Simulation summary

| compound | symmetry | case | functional | remark | result | experimental value |
|---|---|---|---|---|---|---|
| ReMn3Zn4 | P4/mmm | - | DFT (PBE) | - | density of states within about 0.2 eV of the Fermi level 0.538 states/eV per atom; spin polarisation near the Fermi level -23.31 %; largest spin moment on one atom 3.087 μB | - |
| CoCdSb2S2 | Pm | (001) biaxial strain, ε = -1% | PET-OMat-S (machine-learned potential) | - | energy relative to the unstrained cell 1.802 meV/atom; mean in-plane stress, positive in tension -1.425 GPa | - |
| aluminum nitride | F-43m | pressurized to 3 GPa | GW (G0W0 from PBE) | - | calculated band gap 4.6 eV | AlN (zinc blende, F-43m) at ambient pressure: band gap = 5.34 eV (indirect) |
| W4VN5 | I4/m | - | r2SCAN meta-GGA | - | density of states within about 0.2 eV of the Fermi level 0.438 states/eV per atom; spin polarisation near the Fermi level 54.62 %; largest spin moment on one atom 2.062 μB | - |
| MnFeGe | P63/mmc | - | DFT-LDA | - | net moment 1.0 μB/atom | - |
| In3SbBi2 | Pmm2 | (001) biaxial strain, ε = +1% | DFT (PBEsol) | - | lattice constant a 4.852 Å; lattice constant b 14.85 Å; lattice constant c 4.816 Å; density 8.465 g/cm³; mean distance to the nearest neighbour 3.063 Å; shortest distance from Sb to its first shell of neighbours 3.034 Å | - |
| Li2TaNbO6 | R-3 | pressurized to 2.5 GPa | r2SCAN meta-GGA | - | mean electron mass 0.65 m_e | - |
| AlBN2 | R3m | - | MS2 | - | volume 8 Å³/atom | - |
| CdHgZn3S5 | R3m | (0001) biaxial strain, ε = -0.8% | DFT (PBEsol) | - | volume 21 Å³/atom | - |
| Y3Au3Sb4 | I-43d | - | r2SCAN meta-GGA | - | hole mass (harmonic mean over directions) 0.803 m_e | - |
| Mg2TiSiO6 | R3 | +2% strain applied along the [0001] axis | DFT (PBE) | without LO-TO splitting | top optical phonon 702 cm-1 | - |
| ordered Si1.5Ge0.5C | Cm | (001) biaxial strain, ε = +0.75% | r2SCAN meta-GGA | - | longest distance from Si to its first shell of neighbours 1.996 Å; strain normal to the (001) plane -0.512 % | - |